DFT results

* CsRbCl2 (P4/mmm): DFT-LDA (remark: doubtful: it includes the strain energy of another functional's geometry) energy of mixing ΔE_mix (reference states: CsCl and RbCl, both in space group Fm-3m) 14.20 meV/atom